r²SCAN and r²SCAN+rVV10 gives Cd3BeTe4 [I-42m] a maximum Pockels coefficient r_max of 4.71 pm/V, a max. electro-optic FOM (n³r) of 95.5 pm/V and a largest electro-optic n³r normalised to the permittivity along the field of 9.27 pm/V.
DFT (r2SCAN) predicts that skutterudite BaPt4Ge12 (remark: without LO-TO splitting) has an ω_max(Γ) of 228 1/cm.
DFT (r2SCAN) gives lithium hafnate [C2/c] a frequency of the highest polar LO mode of 813 1/cm.
DFT (r2SCAN) predicts that Ag2S [Cmcm] has a ν of the strongest IR band of 250 1/cm, an intensity of the strongest IR band of 128 km/mol, a total intensity of the IR-active modes of 351 km/mol and a frequency of the highest polar LO mode of 302 1/cm.
hybrid DFT (HSE06) predicts that K2Ca2(CO3)3 [R3] has an ion-clamped dielectric constant of 2.43, a refractive index of 1.56, an optical anisotropy Δn of 0.017, a sub-bandgap reflectance of 0.048 and an optical polarizability of 16.3 Å³ per formula unit.
r²SCAN+U gives La2ScTiO6 [P21/c] a square root of the per-axis mean-square displacement (MSD) of La at 0 K of 0.034 Å, a square root of the per-axis mean-square displacement (MSD) of Sc at 0 K of 0.039 Å, a square root of the per-axis mean-square displacement (MSD) of Ti at 0 K of 0.038 Å and a square root of the per-axis mean-square displacement (MSD) of O at 0 K of 0.059 Å.
DFT (r2SCAN) predicts that cubic perovskite RbHgF3 has a Hg–F nearest-neighbor distance of 2.27 Å and a Rb–F nearest-neighbor distance of 3.21 Å.
r²SCAN+rVV10 predicts that CsCuUS3 [Cmcm] (at 300 K) has a C_V per unit volume of 1.49 MJ/(m³ K).